{"compound": "Si dangling bond backed by two O and one Si near the SiO₂/Si(111) interface", "system": "1.4 Å into the amorphous SiO2 from interface 1, total charge +1, reaction: Si-H → bare Si + H in a nearby bond", "method": "HISS", "remark": "one path at one site in one model; the same calculation in HSE06 missed its lab check", "energy of the transition state relative to the neutral passivated site alone and a hole at the valence edge of Si [eV]": 2.91, "energy of the final state relative to the neutral passivated site alone and a hole at the valence edge of Si [eV]": 2.30}